Calculated properties

tetragonal Cu₂HgSiS₄ (I4̄) was studied in DFT-HSE06, where its calculated minimum vertical gap between the valence and conduction bands equals 1.99 eV.

monoclinic HfZrO₄ (P2₁) was studied in DFT-HSE06, where its calculated minimum vertical gap between the valence and conduction bands equals 5.85 eV.